| formula | space group | case | method | calculated energy gap [eV] |
|---|---|---|---|---|
| CdNaRbO2 | C2/c | - | HSE12s | 2.77 |
| Hf3MgN | Cmcm | (110) slab, 6.3 Å thin film | HSE06 hybrid DFT | 0.00 |
| Cu4Ni | - | thin film exposing the (110) face, slab thickness ca. 8 Å, Miller indices {210} in the underlying cubic lattice, Co substitution at the outermost Cu positions | GGA-PBEsol | 0.00 |
| ZrHf2C2N | P-3m1 | (11-20) slab, 8.1 Å thin film | HSE06 hybrid DFT | 0.00 |